DFT results

Task: estimate the PET-OMat-S (machine-learned potential) result for CoPt2Ni5 [I4/mmm].
Answer: formation energy -0.02 eV/atom